PdGe(011) on a K₂MgH₄(001) substrate / r²SCAN+rVV10 with HSE06 band edges (remark: this method failed a lab check: a barrier's change between two metals on one substrate) / φBn 2.70 eV / φBp 1.90 eV
YAs on ZnTe(110) / r²SCAN with HSE06 band edges (remark: this method failed a lab check: a barrier's change between two contacts on one III–V crystal; this method failed a lab check: a barrier's change between two nitrides or other such compounds on Si or Ge) / φBn 0.69 eV / φBp 1.27 eV
TiN(100)–1L GeS interface / r²SCAN+rVV10 / rigid work of separation 0.702 J m-2 / interface distance d 2.867 Å / work function Φ of the contact 2.805 eV / vacuum level shift on adding the 2D layer 0.780 eV
film of ScNi₅ on 4H-SiC(000-1) / r²SCAN with HSE06 band edges (remark: this method failed its lab check) / φBn 1.08 eV / φBp 2.06 eV
TiAl(101) on a LiO(10-10) substrate / r²SCAN+rVV10 with HSE06 band edges (remark: this method failed a lab check: a barrier's change between two metals on one substrate) / φBn 2.13 eV / φBp 2.23 eV
crystalline Zr3MoC4 on amorphous HfO2 with 2 O/nm² between them / r2SCAN meta-GGA (remark: a learned potential made the glass) / vacuum work function of the separated metal slab 4.496 eV / unrelaxed work of adhesion 3.170 J m-2
Nb on ZnS(001) / r2SCAN meta-GGA / specific interface energy γi -0.59 J m-2
film of TaPd₂ on ZnO(10-10) / r²SCAN with HSE06 band edges (remark: this method failed its lab check) / φBn -0.08 eV / φBp 2.58 eV
P21 HfZrO4(10-2) on Fm-3m Al(111) / r²SCAN+rVV10 (remark: this method missed its lab check) / static εzz of the film (z along the normal) 20.8
Hf(0001) on SrHfO₃(001) / r²SCAN+rVV10 / interface spacing 1.33 Å
hexagonal Co(0001) on a Se(10-10) substrate / r²SCAN+rVV10 with HSE06 band edges (remark: this method failed a lab check: a barrier's change between two metals on one substrate) / φBn 1.03 eV / φBp 0.54 eV
film of Yb₃Si₅ on N-terminated diamond(110) / r²SCAN with HSE06 band edges (remark: this method failed its lab check) / φBn 1.83 eV / φBp 3.46 eV
Zn3W on amorphous ZrO2 / r2SCAN meta-GGA (remark: a learned potential made the glass; this method failed a lab check: effective work function on HfO₂) / Φm,eff 3.890 eV
2D heterostructure BiClTe/HfNCl / r²SCAN+rVV10 / interlayer binding energy per unit area 11.43 meV/Å² / interlayer separation 3.589 Å / interface dipole potential step 0.076 eV
film of CoPt(001) on cubic CdSe(100) / r²SCAN+rVV10 (remark: this method failed a lab check: work of separation) / W_sep 2.13 J m-2
Sc3Si5 on InAs(110) / r²SCAN with HSE06 band edges (remark: this method failed a lab check: a barrier's change between two contacts on one III–V crystal; this method failed a lab check: a barrier's change between two nitrides or other such compounds on Si or Ge) / φBn -0.41 eV / φBp 0.66 eV
Pnna GeAsSe(001) on P-31m Li2ZrF6(20-21) / r²SCAN+rVV10 with HSE06 band edges / band offset VBM(GeAsSe) − VBM(Li₂ZrF₆) 5.75 eV / band offset CBM(GeAsSe) − CBM(Li₂ZrF₆) -0.96 eV
P3121 Te(10-10) on Fm-3m Cs2PbCl6(100) / r²SCAN+rVV10 / W_sep 0.13 J m-2 / shortest interatomic distance across the interface 3.40 Å / interfacial dipole energy 0.17 eV
crystalline HfMoC2 on amorphous HfSiO4 with 4.5 O/nm² between them / r2SCAN meta-GGA (remark: a learned potential made the glass; this method failed its lab check) / Φm,eff 4.237 eV
film of ScRh₃(110) on hexagonal BN(0001) / r²SCAN+rVV10 / shortest interatomic distance across the interface 2.31 Å / interfacial dipole energy 1.05 eV
C49-TiSi2 on Si(111), with segregated W / r2SCAN meta-GGA / specific interface energy γi 1.18 J m-2
Ia-3 Gd2O3(110) on Pnma Sb2S3(100) / r²SCAN+rVV10 with HSE06 band edges (remark: 4f levels left out) / band offset VBM(Gd₂O₃) − VBM(Sb₂S₃) -1.52 eV / band offset CBM(Gd₂O₃) − CBM(Sb₂S₃) 2.09 eV
AlGaAs₂(001) [zincblende (100)] on Ba₃In₂O₆(001) / r²SCAN+rVV10 with HSE06 band edges / band offset VBM(AlGaAs₂) − VBM(Ba₃In₂O₆) 1.93 eV / band offset CBM(AlGaAs₂) − CBM(Ba₃In₂O₆) 1.56 eV
As-for-Si substitution at the graded interface of SiO₂ with (111)-oriented Si, 1.95×10¹⁴ cm⁻² / r2SCAN meta-GGA (remark: a nearly equal site gives another shift; includes band bending; an idealized interface; this method failed its lab check) / electron potential energy step due to the dopant, SiO₂ side minus Si side -0.78 eV
Pm-3m HoHg(110) on F-43m ErNiSb(110) / r²SCAN+rVV10 (remark: this method failed a lab check: work of separation) / W_sep 2.13 J m-2
Fm-3m Cu(111) on Cc Cu2GeSe3(010) / r²SCAN+rVV10 with HSE06 band edges (remark: this method failed a lab check: a barrier's change between two metals on one substrate) / φBn -0.06 eV / φBp 0.54 eV
film of Cr₃C₂(100) on Pb₂ZrTiO₆(110) [perovskite (100)] / r²SCAN+rVV10 / shortest interatomic distance across the interface 1.93 Å / interfacial dipole energy 0.87 eV
Im-3m Mo(111) on R-3m YOF(0001) / r²SCAN+rVV10 (remark: this method failed a lab check: work of separation) / W_sep 0.63 J m-2
AlInAs₂(100) [zincblende (110)] on AlInP₂(100) [zincblende (110)] / r²SCAN+rVV10 with HSE06 band edges (remark: not checked against measurements) / band offset VBM(AlInAs₂) − VBM(AlInP₂) 0.58 eV / band offset CBM(AlInAs₂) − CBM(AlInP₂) -0.21 eV
CuAu(101) on Al2O3(0001) (corundum structure) / r²SCAN+rVV10 with HSE06 band edges / φBn 5.01 eV
Nb(110) on MoO3(100) (molybdite structure) / r²SCAN+rVV10 with HSE06 band edges / φBn 0.31 eV
film of PrMg₂(110) on CuAlTe₂(110) / r²SCAN+rVV10 (remark: this method failed a lab check: work of separation) / W_sep 1.71 J m-2